Computed values

| formula | symmetry | system | functional | result |
|---|---|---|---|---|
| MgPSe3 | R-3 | sheet, 3 layers | r2SCAN+rVV10 | ionisation energy 6.3 eV |
| Fe₃CoPtNi₃ | Fmmm, no. 69 | - | MACE-MPA-0 (machine-learned potential) | E_f -0.1 eV per atom |
| V₆AlFeN₂ | Amm2, no. 38 | - | SG4 | density of states within about 0.4 eV of the Fermi energy 0.890 states/eV per atom |
| AgIn₂PTe₂ | I-4m2, no. 119 | - | hybrid DFT (HSE06) | theoretical energy gap 0.7 eV |
| ordered Hf₀.₄Zr₀.₆S₁.₄Se₀.₆ | - | Sn substitutional on Hf (next to 2 S and 4 Se) in a sheet, 1 in 4 | optB86b-vdW | theoretical largest eigenvalue gap in the neighborhood of the Fermi level 0.548 eV; theoretical energy gap between occupied and unoccupied states 0.548 eV |
| HfTiNbPd | P4mm, no. 99 | - | PET-MAD-S 1.6 (machine-learned potential) | second-order elastic constant C44 60.09 GPa; ν (Hill average) 0.361; vL (polycrystal) 4.295 km s⁻¹; transverse elastic wave velocity in the polycrystal 2.002 km s⁻¹; Debye temperature from elastic constants 257.7 K |
| Ba₂AgO₃ | Immm, no. 71 | - | r2SCAN+rVV10 | density of states within about 0.4 eV of the Fermi energy 0.111 states/eV per atom |
| Ta2W3Mo2 | - | (10-11) film, about 11 Å thick (on the ordered crystal's own axes), with Al for the outermost Ta | DFT-PBEsol | mean NN distance 2.641 Å; separation of the outermost nuclei along the surface normal 10.45 Å; dNN between a substituted site and the rest of the film 2.592 Å |